Calculated properties

* reaction CHNH* → CNH* + H* on Al-terminated D023-ZrAl3(110): RPBE//rev-vdW-DF2 (remark: a much lower path may exist) activation energy (E_a) relative to the adsorbed reactant state 1.40 eV
* the reaction TiF4* → TiF3* + F* on Si-terminated C54-TiSi2(111) precovered with 8.8 CH3 per nm², 1.36 nm² cell: RPBE//rev-vdW-DF2 (remark: the surface itself rearranges; the layer rearranges into a higher form than its reference, and a lower one may exist; may include a further rebuilding of the surface; DFT didn't follow the whole path) activation energy (E_a) relative to the adsorbed reactant state 2.45 eV, apparent activation energy relative to the gas-phase reactant 2.52 eV, transition-state destabilisation relative to the clean surface, both energies referenced to the gas (positive = less stable) 1.85 eV